At the CCSD(T)//ωB97X-D3(BJ) level, the gas-phase dissociative ionization e⁻ + MoCpCl(CO) → MoCl(CO)⁺ + Cp + 2 e⁻ (remark: not checked against measurements; some of this molecule's thresholds have a large triples correction) shows a 0 K thermochemical limit for the reaction of 12.02 eV.

At the CCSD(T)//ωB97X-D3(BJ) level, the gas-phase dissociative ionization e⁻ + CuCl(PMe3) → CuCl⁺ + PMe3 + 2 e⁻ (remark: not checked against measurements) shows a 0 K thermochemical limit for the reaction of 12.59 eV.

According to r2SCAN-D4//ωB97X-D3(BJ), the gas-phase dissociative ionization e⁻ + LaCl2(NMe2) → LaCl2 + NMe2⁺ (rearranged) + 2 e⁻ (remark: not checked against measurements) has a 0 K thermochemical limit for the reaction of 9.47 eV.

According to CCSD(T)//ωB97X-D3(BJ), the gas-phase ion-pair dissociation e⁻ + MnI(CO)3 → Mn(CO)3⁺ + I⁻ + e⁻ (remark: not checked against measurements; some of this molecule's thresholds have a large triples correction; a ground state's spin is unsure) has a 0 K thermochemical limit for the reaction of 6.91 eV.

At the CCSD(T)//ωB97X-D3(BJ) level, the gas-phase dissociative electron attachment e⁻ + Hnacnac → nacnac⁻ + H (parent molecule: N,N'-dimethyl-2,4-pentanediimine (enamine), nacnac: the neutral radical of the N,N'-dimethyl-2,4-pentanediiminato ligand) (remark: not checked against measurements) shows a 0 K thermochemical limit for the reaction of 2.10 eV.

At the CCSD(T)//ωB97X-D3(BJ) level, the gas-phase dissociative electron attachment e⁻ + NbFCl4 → NbFCl3 + Cl⁻ (remark: not checked against measurements; some of this molecule's thresholds have a large triples correction) shows a 0 K thermochemical limit for the reaction of -0.45 eV.

According to B2GP-PLYP-D3(BJ)//ωB97X-D3(BJ), the gas-phase dissociative electron attachment e⁻ + Y(NMe2)3 → Y(NMe2)2 + NMe2⁻ (remark: not checked against measurements) has a 0 K thermochemical limit for the reaction of 3.08 eV.

At the PBE0-D3(BJ)//ωB97X-D3(BJ) level, the gas-phase dissociative ionization e⁻ + WCl5(NEt2) → WCl4(NEt2) + Cl⁺ + 2 e⁻ (remark: not checked against measurements) shows a 0 K thermochemical limit for the reaction of 15.18 eV.